{"formula": "magnesium hydride", "sg": "P63/mmc", "xc": "r²SCAN", "ΔE_f [eV per atom]": 0.0, "lab value": "MgH2 (rutile type, P42/mnm): formation enthalpy = -74.5 kJ/mol, or -0.257 eV/atom (298 K)"}
{"formula": "KCr2H5", "sg": "Imm2", "xc": "r²SCAN", "ΔE_f [eV per atom]": 0.2}
{"formula": "AgScSe2", "sg": "P-3m1", "xc": "HSEsol", "ΔE_f [eV per atom]": -1.3}
{"formula": "FeOI", "sg": "Pmmn", "xc": "r2SCAN+rVV10", "ΔE_f [eV per atom]": -1.0}
{"formula": "NdMnGe3", "sg": "Cm", "xc": "r²SCAN", "ΔE_f [eV per atom]": -0.4}
{"formula": "NaLaTc2O6", "sg": "Pmc21", "xc": "r2SCAN+rVV10", "ΔE_f [eV per atom]": -2.3}
{"formula": "MnFe3CoIr3", "sg": "R-3m", "xc": "r²SCAN", "ΔE_f [eV per atom]": -0.2}
{"formula": "FeCoSi", "sg": "P3m1", "xc": "r²SCAN", "ΔE_f [eV per atom]": -0.4}
{"formula": "K2LaNpO6", "sg": "I4/m", "xc": "r²SCAN", "ΔE_f [eV per atom]": -2.8}
{"formula": "Ba2CrWO6", "sg": "I4/mmm", "xc": "r2SCAN+U+rVV10", "ΔE_f [eV per atom]": -2.8}
{"formula": "YNiZn", "sg": "Pnma", "xc": "PBE", "ΔE_f [eV per atom]": -0.5}
{"formula": "YNi2Si2", "sg": "P4/nmm", "xc": "r²SCAN", "ΔE_f [eV per atom]": -0.9}
{"formula": "lanthanum cobalt manganite", "sg": "R-3", "xc": "r2SCAN+U", "ΔE_f [eV per atom]": -2.8}
{"formula": "KCuVF7", "sg": "C2/c", "xc": "r2SCAN+U", "ΔE_f [eV per atom]": -2.7}
{"formula": "Na2Pt2SnSi", "sg": "P21", "xc": "r²SCAN", "ΔE_f [eV per atom]": -0.5}
{"formula": "Ti3B5C", "sg": "P-62m", "xc": "PBE", "ΔE_f [eV per atom]": -0.9}
{"formula": "K4ZnP2", "sg": "R-3m", "xc": "HSEsol", "ΔE_f [eV per atom]": -0.4}
{"formula": "U2Mn", "sg": "P6/mmm", "xc": "r²SCAN", "ΔE_f [eV per atom]": 0.0}
{"formula": "La2ZrZn9", "sg": "R3m", "xc": "r²SCAN", "ΔE_f [eV per atom]": -0.3}
{"formula": "TiV2C2", "sg": "R-3m", "xc": "r²SCAN", "ΔE_f [eV per atom]": -0.7}
{"formula": "Al(OH)3", "sg": "P1", "xc": "r2SCAN+rVV10", "ΔE_f [eV per atom]": -1.9, "lab value": "Al2O3(H2O)3 (β-Al2O3·3H2O, P21/c): formation enthalpy = -609.4 kcal/mol (298 K)"}
{"formula": "MgCoSe2", "sg": "R3m", "xc": "r2SCAN+rVV10", "ΔE_f [eV per atom]": -0.8}
{"formula": "CaAc2HfO6", "sg": "R3", "xc": "HSE06", "ΔE_f [eV per atom]": -3.5}
{"formula": "Li5V2Mo3O10", "sg": "P-1", "xc": "r2SCAN+U+rVV10", "ΔE_f [eV per atom]": -2.2}